Na3AlAs2 (sodium aluminum arsenide) in Ibam, neutral V_As, supercell of 48 atoms by HLE16 -> net spin magnetization integrated over the cell 0.999 Bohr magnetons, highest spin magnetic moment among all atomic sites 0.033 Bohr magnetons
BaCuO6I in P312, S_O, 16.7% S doping by DFT-PBEsol -> net spin magnetization integrated over the cell 2 Bohr magnetons, highest spin magnetic moment among all atomic sites 0.806 Bohr magnetons
Ag2RuBr6 (silver ruthenium bromide), neutral V_Ru in a sheet, supercell of 36 atoms by DFT-r2SCAN (remark: doubtful) -> net spin magnetization integrated over the cell 10 Bohr magnetons
Na2CdTiO4 (sodium cadmium titanium oxide) in I-4, N_O, on 1 of 16 sublattice sites by PBEsol+U -> net spin magnetization integrated over the cell 1 Bohr magnetons, highest spin magnetic moment among all atomic sites 0.841 Bohr magnetons